wurtzite AlN [P63mc], B on Al's site next to O on N's site, charge 0, spin 1/2, about Cs symmetry, nucleus: Al with 4 N at 1.89 to 1.92 Å, 3.11 Å from the atom with the most spin, mean of 2 alike
functional: DD-PBE0 on HSE06 geometries
quadrupole coupling eQVzz/h of ²⁷Al: 1.86 MHz
net spin on the atom (in its Voronoi cell): 0.013 electrons

alpha-alumina [R-3c, rhombohedral], Au_i center, charge 0, spin 1/2, about C1 symmetry, nucleus: Al with 5 O at 1.77 to 2.10 Å, 2.41 Å from the atom with the most spin
functional: DFT-HSE06
remark: this charge is never the stable one
quadrupole coupling eQVzz/h of ²⁷Al: -6.81 MHz
field-gradient asymmetry η: 0.71
net spin on the atom (in its Voronoi cell): 0.044 electrons
net s spin on the atom (in its PAW sphere): 0.009 electrons
net p spin on the atom (in its PAW sphere): 0.010 electrons
net d spin on the atom (in its PAW sphere): 0.004 electrons

quartz-type germanium dioxide, (Al_Ge–Y_Ge) defect complex, charge -1, spin 1/2, about C1 symmetry, nucleus: Al with 4 O at 1.72 to 1.81 Å, part of the defect, 1.81 Å from the atom with the most spin
functional: DFT-HSE06
quadrupole coupling eQVzz/h of ²⁷Al: 12.3 MHz
field-gradient asymmetry η: 0.52
net spin on the atom (in its Voronoi cell): -0.009 electrons
net s spin on the atom (in its PAW sphere): -0.003 electrons
net p spin on the atom (in its PAW sphere): -0.007 electrons
net d spin on the atom (in its PAW sphere): -0.002 electrons

diamond (carbon), (Al_C–O_C) defect complex, charge 0, spin 1/2, about Cs symmetry, nucleus: Al with 1 O at 1.71 Å and 3 C at 1.77 to 1.80 Å, part of the defect, 2.66 Å from the atom with the most spin
functional: r2SCAN on HSE06 geometries
quadrupole coupling eQVzz/h of ²⁷Al: 22.9 MHz
net spin on the atom (in its Voronoi cell): 0.006 electrons